DFT results

According to rev-vdW-DF2, Al(dmap) adsorbed on Al/Ni-terminated NiAl(110) (dmap: 1-dimethylamino-2-propoxide) has an adsorbate net charge from Bader charge analysis of 0.94 e, a ΔWF on adsorption, 0.94 nm² per adsorbate of -1.71 eV and a maximum harmonic vibrational wavenumber of the adsorbate of 3034 1/cm.

According to DFT-r2SCAN, thorium at the coincidence-lattice interface of iridium (111) with the nitrogen-terminated (111) face of TiN (substituting for Ir 0.8 Å from the interface plane, one solute atom per 1.02 nm², matched at 16:13 surface cells, rotated by 13.9°, TiN strained by 0.8% and 0.8%) (remark: not checked against measurements; an idealized interface, with no sites tried inside the TiN; the solute relaxes over 1 Å off that site) has a solute binding energy relative to a substitutional site in bulk Ir, negative if bound of -5.36 eV.